| Compound | Symmetry | System | experimental value | Method | Remark | Result |
|---|---|---|---|---|---|---|
| Hg2SnSiP4 | I-4 | - | - | hybrid DFT (HSE06) | - | magnetic moment 0.00 μ_B/atom |
| Ag2SiO3 | Cmc2_1 | - | - | r²SCAN, static, by perturbation theory | - | powder-averaged static SHG coefficient 7.967 pm/V; largest static nonlinear optical coefficient d for parallel polarisations 9.70 pm/V |
| LiNiMnO4 | Imma | temperature: 300 | - | hybrid DFT (HSE06) | without scattering by spins, k-mesh untested | HSE06 BTE lattice thermal conductivity κL in the best-conducting direction at 300 K 27.16 W m-1 K-1; Tr(κL)/3 of the isotope-pure crystal at 300 K from the phonon Boltzmann equation with HSE06 25.30 W m-1 K-1; BTE-calculated a-axis lattice thermal conductivity κL at T = 300 K at the HSE06 level 26.90 W m-1 K-1; κL along b at 300 K (BTE, HSE06) 27.16 W m-1 K-1; lattice thermal conductivity along the c axis at 300 K (BTE, HSE06) 19.99 W m-1 K-1 |
| MgCu2 | Cmcm | - | MgCu2 (Fd-3m): shear modulus 36 GPa (Voigt average from measured stiffnesses) | r²SCAN+rVV10 | - | shear elastic modulus 41 GPa; elastic modulus (E) 107 GPa |